Computed values

Formula & Symmetry & System & Theory & Calculated band gap [eV] \\
\hline
B3AlN4 & P3m1, No. 156 & - & DFT (LDA) & 3.58 \\
phenacite-type trigermanium tetranitride & - & initial structure: P63 & DFT-PBE & 1.87 \\
Cs6CoZnCl10 & I-42m, No. 121 & - & TPSS & 1.86 \\
HfMoO5 & I4mm, No. 107 & - & r²SCAN+rVV10 & 1.30 \\
Zr3W2Si3 & P63/mcm & +3.6% shear strain between [11-20] and [1-100] & DFT-PBEsol & 0.00 \\
K4ZnP2 & R-3m, No. 166 & (0001) in-plane biaxial strain of +1%, no out-of-plane cell relaxation & PBE+rVV10L & 0.92 \\
stannite AZTS & - & - & GLLB-SC & 1.09 \\
ScAlN2 & P3m1 & - & AM05 & 3.17 \\
NaY3S3TeSe & P-6, No. 174 & - & HSE06@PBE & 2.16 \\
TiNbRu4Al2 & P4/mmm, No. 123 & - & DFT-PBE & 0.00 \\
Nb3W3Co6Ag & Cm, No. 8 & +6.75% shear deformation between [010] and [001] & DFT-PBEsol & 0.00 \\
Ga2SeS & - & sheet, +1% biaxial strain in its plane & HSE06@PBE & 3.09 \\